1. BaPdP [P6̄m2], (112̄0)-oriented surface, 8.3 Å slab: r2SCAN+SOC DOS near E_F (about ±0.2 eV) 0.614 states/eV per atom
2. CaSc₂Pt₃ [P4/mmm], Y_Ca center, 1/4 substitution: HSE06 hybrid DFT DOS near E_F (about ±0.4 eV) 0.443 states/eV per atom
3. CsRbH₂BrCl₃ [C2]: r2SCAN meta-GGA polycrystalline transverse sound velocity 1.372 km/s, Debye temperature derived from elastic moduli 147.7 K
4. Hf₂S₃Se [Pm]: r2SCAN+D3(BJ) cell volume per atom 23.1 A^3/atom
5. Zr₅Ti₄Ir₄ [I4/m]: DFT (PBEsol) cell volume per atom 18.3 A^3/atom
6. GaSb [I4̄m2], (100)-oriented surface, 13.6 Å slab: DFT (PBEsol) DOS near E_F (about ±0.2 eV) 0.455 states/eV per atom
7. In2Ga6AsPBi6 [Imm2]: TM (remark: doubtful: it includes the strain energy of another functional's geometry) formation energy referenced to the Amm2 phases of InGa₃AsBi₃ and InGa₃PBi₃ 0.282 meV atom⁻¹
8. Sc₂CrH₆ [Fm3̄m], Mo_Cr center, 1/4 substitution: MS0 substitution energy 0.45 eV
9. Mg₅ZnGa₂ [P6₃/mmc], Li_Zn center, 1/6 substitution: r2SCAN meta-GGA (remark: doubtful) substitution energy 0.06 eV
10. BeP2 [C2/c], Cl substituting for Be (site 2 of 2), 1 in 8: DFT (PBEsol) calculated largest energy gap near the Fermi level 0.769 eV, calculated energy separation between the highest filled and lowest empty states 0.000 eV
11. Hf₃CuC [Cmcm], (110)-oriented surface, 12.6 Å slab: HSE06 hybrid DFT calculated bandgap 0.00 eV
12. Ti₂WCo₃Ge₃ [Amm2], (010)-oriented surface, 10.5 Å slab: r2SCAN meta-GGA (remark: doubtful) electron work function 3.85 eV